Q: What does revPBE give for Ir3Ge7-type molybdenum antimonide?
A: The net magnetic moment μ is 0.0 Bohr magnetons per atom.

Task: estimate the PET-OMat (a learned potential that was trained on PBE), at its own relaxed structure and not DFT's result for alpha-diniobium carbide (space group Pnma).
Answer: ΔHf -0.5 eV per atom
In the lab, Nb2C (phase not stated) shows a formation enthalpy of -45.4 kcal/mol (298 K).